DFT results

Calculations on CdAl4P4S (space group Cm) with r²SCAN+D4 yield an absorption edge at α = 10 μm⁻¹ of 3.686 eV, a 589 nm reflectivity of 23.69 %, a n(589 nm) of 2.897, an imaginary refractive index (589 nm) of 0.000, a n(193 nm) of 1.802 and an imaginary refractive index (193 nm) of 2.723.
Calculations on AgH4Tl3 (space group Imm2) with r2SCAN meta-GGA yield an absorption edge at α = 10 μm⁻¹ of 1.722 eV, a 589 nm reflectivity of 47.47 %, a n(589 nm) of 4.629, an imaginary refractive index (589 nm) of 1.887, a n(193 nm) of 1.160 and an imaginary refractive index (193 nm) of 1.712.
With r2SCAN meta-GGA, we obtain for Cu4Al2InBS8 (space group C2) an absorption edge at α = 10 μm⁻¹ of 2.759 eV, a 589 nm reflectivity of 24.72 %, a n(589 nm) of 2.975, an imaginary refractive index (589 nm) of 0.083, a n(193 nm) of 2.613 and an imaginary refractive index (193 nm) of 1.607.
Calculations on BeS (space group P4_2/mnm) with HSE06 hybrid DFT yield an absorption edge at α = 10 μm⁻¹ of 6.490 eV, a 589 nm reflectivity of 14.46 %, a n(589 nm) of 2.227, an imaginary refractive index (589 nm) of 0.000, a n(193 nm) of 3.284 and an imaginary refractive index (193 nm) of 0.115.
Calculations on Ca2Pb4S3Se3 (space group Pmmm) with r²SCAN-L yield an absorption edge at α = 10 μm⁻¹ of 2.222 eV, a 589 nm reflectivity of 36.55 %, a n(589 nm) of 4.032, an imaginary refractive index (589 nm) of 0.316, a n(193 nm) of 1.092 and an imaginary refractive index (193 nm) of 1.993.
Calculations on O8Sr3Ta2 (space group R-3m) with GW (G₀W₀@HSE06) yield an absorption edge at α = 10 μm⁻¹ of 7.548 eV, a 589 nm reflectivity of 8.619 %, a n(589 nm) of 1.831, an imaginary refractive index (589 nm) of 0.000, a n(193 nm) of 2.185 and an imaginary refractive index (193 nm) of 0.000.
Calculations on CsCuNa2O2 (space group Fmmm) with DD-RSH-CAM yield an absorption edge at α = 10 μm⁻¹ of 5.954 eV, a 589 nm reflectivity of 7.602 %, a n(589 nm) of 1.761, an imaginary refractive index (589 nm) of 0.000, a n(193 nm) of 2.217 and an imaginary refractive index (193 nm) of 0.335.
Calculations on As2Au4CsRb (space group F222) with rMGGAC yield an absorption edge at α = 10 μm⁻¹ of 1.667 eV, a 589 nm reflectivity of 41.21 %, an imaginary refractive index (589 nm) of 1.896, a n(193 nm) of 1.410 and an imaginary refractive index (193 nm) of 1.003.